When Cd₃SnSeTe₃ (No. 160) is calculated with PET-OMAD-S (machine-learned potential), the elastic stiffness coefficient c11 is 38.54 GPa, the elastic stiffness coefficient c12 is 45.79 GPa, the elastic stiffness coefficient c13 is 30.71 GPa, the elastic stiffness coefficient c33 is 39.62 GPa and the elastic stiffness coefficient c44 is -15.77 GPa.